A (10-10)-oriented surface of Mn3SnGe2 (P6/mmm) was studied in r2SCAN meta-GGA, where its γ_surf equals 1.11 J m⁻².